DFT results

crystal; theory; remark; result
In25.6Sn12O62.4 glass; r2SCAN+rVV10; "a learned potential made the glass; this method failed its lab check; its conductivities tend to be low"; thermal conductivity (Allen-Feldman, 600 K) 0.883 W/mK
GaGeSiSe glass (atomic ratio Ga:Ge:Si:Se = 28:8:20:44); r2SCAN+rVV10; "a learned potential made the glass; this method failed its lab check; its conductivities tend to be low"; "thermal conductivity (Allen-Feldman, 100 K) 0.208 W/mK; thermal conductivity (Allen-Feldman, 150 K) 0.228 W/mK; thermal conductivity (Allen-Feldman, 200 K) 0.237 W/mK; thermal conductivity (Allen-Feldman, 250 K) 0.242 W/mK; thermal conductivity (Allen-Feldman, 400 K) 0.247 W/mK; thermal conductivity (Allen-Feldman, 500 K) 0.249 W/mK"
GeSiS glass (atomic ratio Ge:Si:S = 17:33:50); r2SCAN+rVV10; "a learned potential made the glass; this method failed its lab check; its conductivities tend to be low"; thermal conductivity (Allen-Feldman, 600 K) 0.262 W/mK
Si22.4Al13.1O64.5 glass; r2SCAN+rVV10; "a learned potential made the glass; this method failed its lab check; its conductivities tend to be low"; "thermal conductivity (Allen-Feldman, 100 K) 0.448 W/mK; thermal conductivity (Allen-Feldman, 150 K) 0.634 W/mK; thermal conductivity (Allen-Feldman, 200 K) 0.766 W/mK; thermal conductivity (Allen-Feldman, 250 K) 0.862 W/mK; thermal conductivity (Allen-Feldman, 400 K) 1.03 W/mK; thermal conductivity (Allen-Feldman, 500 K) 1.09 W/mK"
GeTeSe glass (atomic ratio Ge:Te:Se = 14:78:8); r2SCAN+rVV10; "a learned potential made the glass; this method failed its lab check; its conductivities tend to be low"; "thermal conductivity (Allen-Feldman, 100 K) 0.122 W/mK; thermal conductivity (Allen-Feldman, 150 K) 0.126 W/mK; thermal conductivity (Allen-Feldman, 200 K) 0.127 W/mK; thermal conductivity (Allen-Feldman, 250 K) 0.128 W/mK; thermal conductivity (Allen-Feldman, 400 K) 0.129 W/mK; thermal conductivity (Allen-Feldman, 500 K) 0.129 W/mK"
Hf18.2Lu10.2La8O63.6 glass; r2SCAN+rVV10; "a learned potential made the glass; this method failed its lab check; its conductivities tend to be low"; "thermal conductivity (Allen-Feldman, 100 K) 0.406 W/mK; thermal conductivity (Allen-Feldman, 150 K) 0.543 W/mK; thermal conductivity (Allen-Feldman, 200 K) 0.642 W/mK; thermal conductivity (Allen-Feldman, 250 K) 0.713 W/mK; thermal conductivity (Allen-Feldman, 400 K) 0.821 W/mK; thermal conductivity (Allen-Feldman, 500 K) 0.853 W/mK"
amorphous Si58H42 at 2.048 g/cm³; r2SCAN+rVV10; "a learned potential made the glass; this method failed its lab check; its conductivities tend to be low"; thermal conductivity (Allen-Feldman, 600 K) 0.589 W/mK
Si24.7P7.4O67.9 glass; r2SCAN+rVV10; "a learned potential made the glass; this method failed its lab check; its conductivities tend to be low"; "thermal conductivity (Allen-Feldman, 100 K) 0.436 W/mK; thermal conductivity (Allen-Feldman, 150 K) 0.604 W/mK; thermal conductivity (Allen-Feldman, 200 K) 0.722 W/mK; thermal conductivity (Allen-Feldman, 250 K) 0.808 W/mK; thermal conductivity (Allen-Feldman, 400 K) 0.964 W/mK; thermal conductivity (Allen-Feldman, 500 K) 1.02 W/mK"
Sn25.4Ga5.7Mg4.7O64.2 glass; r2SCAN+rVV10; "a learned potential made the glass; this method failed its lab check; its conductivities tend to be low"; "thermal conductivity (Allen-Feldman, 100 K) 0.437 W/mK; thermal conductivity (Allen-Feldman, 150 K) 0.595 W/mK; thermal conductivity (Allen-Feldman, 200 K) 0.705 W/mK; thermal conductivity (Allen-Feldman, 250 K) 0.783 W/mK; thermal conductivity (Allen-Feldman, 400 K) 0.905 W/mK; thermal conductivity (Allen-Feldman, 500 K) 0.942 W/mK"
Y13.1Ta12.1Ti8.4O66.5 glass; r2SCAN+rVV10; "a learned potential made the glass; this method failed its lab check; its conductivities tend to be low"; "thermal conductivity (Allen-Feldman, 100 K) 0.417 W/mK; thermal conductivity (Allen-Feldman, 150 K) 0.575 W/mK; thermal conductivity (Allen-Feldman, 200 K) 0.690 W/mK; thermal conductivity (Allen-Feldman, 250 K) 0.772 W/mK; thermal conductivity (Allen-Feldman, 400 K) 0.906 W/mK; thermal conductivity (Allen-Feldman, 500 K) 0.948 W/mK"
Si–Al–Ca–O–N glass (25.8 at.% Si, 9.9 at.% Al, 7.3 at.% Ca, 23.4 at.% O and 33.6 at.% N); r2SCAN+rVV10; "a learned potential made the glass; this method failed its lab check; its conductivities tend to be low"; thermal conductivity (Allen-Feldman, 600 K) 1.37 W/mK
Si2N2O glass; r2SCAN+rVV10; "a learned potential made the glass; this method failed its lab check; its conductivities tend to be low"; thermal conductivity (Allen-Feldman, 600 K) 1.60 W/mK